First-principles data

We ran TASK on r²SCAN+rVV10 geometries on P-3m1 HfS₂ doped with 6.2×10^20 cm^-3 V on Hf sites (4.17% substitution) (bulk layered crystal, periodic array of neutral dopants, at the undoped r2SCAN+rVV10 lattice, no spin-orbit coupling) (remark: not checked against measurements) and found that its atom-projected weight of V at the conduction band edge EC is 13 % and its exchange splitting of the conduction band minimum (minority minus majority spin) is -0.098 eV. We ran DFT (r2SCAN) on InGaZnO4 (R3m) with V on 11.1% of the In sites (1.4×10²¹ cm⁻³) (crystal with Ga and Zn in separate layers, periodic array of neutral dopants, at the undoped r2SCAN lattice, site symmetry m, no spin-orbit coupling) (remark: not checked against measurements; another form is close in energy, and other methods may prefer it; the relaxation didn't fully converge) and found that its atom-projected weight of V at the conduction band edge EC is 2.6 % and its exchange splitting of the conduction band minimum (minority minus majority spin) is 0.001 eV.